Calculated properties

Formula, Case, Method, Remark, Arrhenius activation energy of molecular desorption (250 °C) [eV], Log10 of the rate constant of molecular desorption in s⁻¹ (150 °C), Log10 of the rate constant of molecular desorption in s⁻¹ (250 °C), Log10 of the rate constant of molecular desorption in s⁻¹ (350 °C)
a-SiO2 with an OH site density of 4.1 sites/nm², "HfCl4 adsorbed on a full inhibitor layer of butyl(dimethylamino)dimethylsilane (bound by SiMe2(nBu)(NMe2) + H* → SiC6H15* + C2H7N; 2.1 per nm²), 1.45 nm² supercell", transition-state theory on rev-vdW-DF2//r2SCAN+rVV10, not checked against measurements; one patch of a glass that a learned potential made; the slab has a lower form; with estimated vibrations, 0.62, 9.9, 11.3, 12.3